Computed values

Calculations on ordered ZnS0.5Se0.25Te0.25 in No. 121 with DFT-PBEsol yield a harmonic mean of the directional hole effective masses of 0.263 m_e, a Hill shear modulus of 29.59 GPa, an isotropic Young's modulus in the Voigt–Reuss–Hill (VRH) scheme of 77.25 GPa, an elastic tensor component C11 of 91.36 GPa and an elastic tensor component C12 of 54.01 GPa.
Calculations on Na2CaSiSTe3 in No. 8 with DFT-r2SCAN yield a harmonic mean of the directional hole effective masses of 0.561 m_e.
With DFT-r2SCAN, we obtain for Be2CdZn2S5 in R3m a harmonic mean of the directional hole effective masses of 0.707 m_e.
With MVS, we obtain for RbMg4P2Bi in P4/mmm a harmonic mean of the directional hole effective masses of 0.512 m_e.
With DFT-PBEsol, we obtain for ordered Cd0.25Hg0.25Zn0.5Te in No. 111 a harmonic mean of the directional hole effective masses of 0.093 m_e, a Hill shear modulus of 18.18 GPa, an isotropic Young's modulus in the Voigt–Reuss–Hill (VRH) scheme of 48.15 GPa, an elastic tensor component C11 of 60.34 GPa and an elastic tensor component C12 of 37.69 GPa.
Calculations on AuK2As in No. 63 with DFT-r2SCAN (remark: doubtful) yield a harmonic mean of the directional hole effective masses of 1.477 m_e.
Calculations on BeInAlSe4 in I-4 with mTASK yield a harmonic mean of the directional hole effective masses of 0.484 m_e.
With DFT-r2SCAN, we obtain for ScInPbI6 in P312 a harmonic mean of the directional hole effective masses of 1.352 m_e.
Calculations on NaIrS2 in R3m with DFT-PBEsol yield a harmonic mean of the directional hole effective masses of 0.970 m_e, a Hill shear modulus of 28.04 GPa, an isotropic Young's modulus in the Voigt–Reuss–Hill (VRH) scheme of 75.02 GPa, an elastic tensor component C11 of 173.9 GPa and an elastic tensor component C12 of 61.26 GPa.
Calculations on Al2AuAgO4 in No. 187 with DFT (LDA) yield a harmonic mean of the directional hole effective masses of 0.460 m_e.
With SCAN+rVV10, we obtain for ordered Mg0.5Hg0.5BeTe2 in No. 111 a harmonic mean of the directional hole effective masses of 0.225 m_e.
With AM05, we obtain for BiCu2LaO2Se2 in No. 99 (remark: doubtful: the gap is so narrow that the bands may be inverted) a harmonic mean of the directional hole effective masses of 0.974 m_e.
With DFT-PBEsol, we obtain for Zn2SiO4 (zinc orthosilicate) in No. 65 (remark: doubtful) a harmonic mean of the directional hole effective masses of 1.676 m_e.
With DFT-r2SCAN, we obtain for CaThF6 in Fm-3m (remark: doubtful) a harmonic mean of the directional hole effective masses of 2.015 m_e.
With DFT-PBEsol, we obtain for Sc2S2Te in No. 164 a harmonic mean of the directional hole effective masses of 0.295 m_e, a Hill shear modulus of 23.67 GPa, an isotropic Young's modulus in the Voigt–Reuss–Hill (VRH) scheme of 64.08 GPa, an elastic tensor component C11 of 96.50 GPa and an elastic tensor component C12 of 65.59 GPa.
With DFT-PBEsol, we obtain for Al2InP2As in No. 8 a harmonic mean of the directional hole effective masses of 0.262 m_e, a Hill shear modulus of 38.84 GPa, an isotropic Young's modulus in the Voigt–Reuss–Hill (VRH) scheme of 99.41 GPa, a Poisson's ratio (Voigt–Reuss–Hill average) of 0.280 and a HV (empirical estimate) of 5.864 GPa.